Simulation summary

formula & space group & method & remark & largest atomic moment [μB] & magnetisation [T] & lead of parallel spins over the best other order [meV per magnetic atom] \\
\hline
cubic Cs2CaVF6 & Fm-3m & r2SCAN+U & the magnetic order is undecided & 2.30 & 0.00 & 0.0 \\